Simulation summary

Q: What does phonons at Γ and the response to a field (r2SCAN+rVV10) give for Se5Sn in C2/m, No. 12?
A: The effective polar-mode energy Epo is 22 meV.

Q: What does phonons at Γ and the response to a field (r2SCAN+rVV10) give for InTeS in P21/c?
A: The effective polar-mode energy Epo is 12 meV.

Q: What does r2SCAN meta-GGA give for Be2SnGeAs4 in I-4 (temperature: 900, carriers: electrons, doping: 19)?
A: The effective polar-mode energy Epo is 31 meV and the P-wave modulus M as provided to AMSET is 140 GPa.

Q: What does phonons at Γ and the response to a field (r2SCAN) give for Br3CaIn in Cmcm, No. 63?
A: The effective polar-mode energy Epo is 14 meV.